compound; symmetry; case; functional; average carrier speed at the Fermi level [×10⁵ m/s]
tetragonal AlPt3; P4/mbm; r2SCAN structure; r2SCAN + SOC; 3.70
AlCLa3; Pm-3m; r2SCAN structure; r2SCAN + SOC; 3.14
CuSnZr; Pnma; r2SCAN structure, axes b < a < c; LAK; 4.68
Be12Nb; I4/mmm; r2SCAN structure; PBEsol; 6.71